crystal	system	method	remark	¹¹⁵In quadrupole coupling C_Q (eQV_zz/h) [MHz]
amorphous In-Zn oxide (In:Zn = 5:1)	In atom (bonded to 5 O; 2.35 Å from the defect) at an O vacancy (charge +2; the missing O was bonded to 3 In; nearest metals In at 2.3 Å, In at 2.5 Å, In at 2.8 Å, In at 3.2 Å and In at 3.2 Å)	HSE06 on r²SCAN geometries	such values missed their lab check, which had only other elements; a learned potential made the glass	-247